Simulation summary

According to r2SCAN+rVV10//rev-vdW-DF2, cyclo[C(C)CCC(C)CHCH](ads) → CCCHCHC(C)CC(ads) on Ru(10-15) (remark: not checked against measurements) has an energy of reaction with all species adsorbed separately of -0.59 eV.
According to rev-vdW-DF2//r2SCAN+rVV10, the reaction BuPO3H2 → O2P(OH)Bu* + H* (by O-H scission, opening one of the surface's Si-O bonds; BuPO3H2 = butylphosphonic acid) on amorphous SiO2 film surface with an areal OH density of 4.1/nm² (1.45 nm² cell) (remark: not checked against measurements; one patch of a glass that a learned potential made; the slab has a lower form) has a ΔE_rxn (separated reactants → adsorbed products, surface annealed) of -1.16 eV.